Computed values

normal Si-Si bond close to the Si(001)/SiO2 interface in model 3, located in Si, interface 1 at a distance of 1.6 Å by HISS (remark: one site in one model; shallow levels aren't counted) -> equilibrium charge state for any Fermi level position in the Si gap 0.00 e
Si dangling bond (backed by two Si and one O) with added NH2 near the interface of HfO2/SiO2 on Si(001), depth 0.6 Å in the Si, upper (001) face against SiO2, interface 1 by r²SCAN (remark: one site in one model; shallow levels aren't counted; a lower structure may be missing) -> equilibrium charge state for any Fermi level position in the Si gap 0.00 e
a regular Si-Si bond near the interface of Si4O5N2 on Si(001), 0.1 Å into the amorphous Si4O5N2 from interface 2, at a site bonded to 1 N + 3 Si by HSE06 (remark: one site in one model; shallow levels aren't counted; a lower state of another sort isn't counted) -> equilibrium charge state for any Fermi level position in the Si gap 0.00 e